PET-OMat-S+D3(BJ) (machine-learned potential) run on tetragonal Na2CaOF2 [P4/mmm, #123], (001) in-plane biaxial strain of -1% finished: energy relative to the unstrained structure = 1.086 meV/atom, average in-plane stress (tensile positive) = -1.101 GPa